Simulation summary

TPSS run on Bi3As5 (R3m) (remark: doubtful) finished: density of states within about 0.2 eV of the Fermi level = 0.072 states/eV per atom
PBE run on FeCo (R-3m) finished: density of states within about 0.2 eV of the Fermi level = 1.091 states/eV per atom, mean Fermi velocity = 2.834 10⁵ m/s, spin polarisation near the Fermi level = -66.37 %, largest spin moment on one atom = 2.557 μB [observed: Fe0.5Co0.5 (alloy): ordered moment = 2.9 μB (for Fe, neutron diffraction)]
PBEsol run on L12 TiNi3 (Pm-3m) (remark: doubtful: the average over energy may be far from the value at the Fermi level itself, and can even change the other way) finished: density of states within about 0.2 eV of the Fermi level = 0.459 states/eV per atom, mean Fermi velocity = 1.986 10⁵ m/s
optB88-vdW run on PtSTe (R3m) finished: density of states within about 0.2 eV of the Fermi level = 0.878 states/eV per atom, mean Fermi velocity = 3.285 10⁵ m/s
PBE+D3(BJ) run on titanium disulfide (TiS2) (P-3m1), ε_biax = +1.5% in the (0001) plane (remark: doubtful) finished: density of states within about 0.2 eV of the Fermi level = 0.156 states/eV per atom
PW91 run on Co3NiCu3Zn (P-6m2), at 6 GPa finished: density of states within about 0.2 eV of the Fermi level = 0.809 states/eV per atom, spin polarisation near the Fermi level = -52.60 %, largest spin moment on one atom = 1.493 μB
PBE run on HfNbN2 (P-6m2), uniaxial strain ε = -1% along [11-20] finished: density of states within about 0.2 eV of the Fermi level = 0.339 states/eV per atom, mean Fermi velocity = 4.566 10⁵ m/s, energy relative to the unstrained cell = 1.623 meV/atom, uniaxial stress, positive in tension = -4.587 GPa
BLYP run on Mg3ZnN (Pm-3m) finished: density of states within about 0.2 eV of the Fermi level = 0.336 states/eV per atom, shear modulus (Hill average) = 50.99 GPa, Young's modulus (Hill average) = 124.4 GPa, elastic constant C11 = 128.8 GPa, elastic constant C12 = 46.52 GPa, elastic constant C44 = 58.87 GPa